Calculations on vacancy-ordered double perovskite Cs₂TeCl₆ (space group Fm3̄m, #225) with r2SCAN+rVV10 yield a G of 8.8 GPa, an elastic modulus (E) of 22.3 GPa, a Poisson ratio (ν) of 0.26, a mass density of 3.61 g/cm^3, a bulk modulus B of 15.8 GPa and an elastic anisotropy (universal index) of 0.40. In experiments on Cs2TeCl6 (Fm-3m), the density is 3.49 g/cm³ (K2PtCl6 type, 298 K, pycnometry in toluene). With r2SCAN+rVV10, we obtain for Fr3Cu3As2 (space group R-3m) a m*_DOS (electrons) of 1.3 m_e, an electron effective density of states (Nc) at 300 K of 3.5e+19 per cm³, a ΔE to next CB of 0.00 eV, an effective mass (holes) of 1.2 m_e, a hole density-of-states effective mass of 2.8 m_e and an effective density of states for holes at T = 300 K of 1.2e+20 per cm³. Calculations on rhombohedral Ba₄NiRe₂O₁₂ (space group R3̄m, #166) with r2SCAN+U yield a modulus of the Ni atomic spin moment with SO coupling of 1.73 μ_B and a net spin moment with SOC of 2.00 μB per formula unit. With r2SCAN+rVV10, we obtain for monoclinic Rb₂SiTeSeS (space group C2/m, #12) a conduction-band effective mass 18° off the bc-plane normal of 0.72 m_e, an effective electron mass in the b direction of 0.92 m_e and an effective electron mass at 18° to the c direction of 2.5 m_e. Calculations on monoclinic NaOsBr₅ (space group C2/c, #15) with r2SCAN+rVV10 yield a ΔE_hull of 60 meV per atom, a cohesive energy (E_coh) of 3.06 eV per atom, a mass density of 5.28 g/cm^3 and a ΔE_f with SOC of -0.618 eV per atom. With DFT (r2SCAN), we obtain for hexagonal MnV₃Se₈ (space group P6₃mc, #186) an E_form of -0.8 eV per atom. Calculations on Ca3Cu2In3 (space group C2/m) with DFT (r2SCAN) yield a partial DOS of Ca 3d states at E_F per eV and Ca atom of 0.37, a partial DOS of Cu 3d states at E_F per eV and Cu atom of 0.11, a partial DOS of In 5s states at E_F per eV and In atom of 0.049 and a partial DOS of In 5p states at E_F per eV and In atom of 0.67. Calculations on trigonal PbGd₂I₂ (space group P3̄m1, #164) with hybrid DFT (HSE06) yield a computed VBM–CBM gap of 0.3 eV.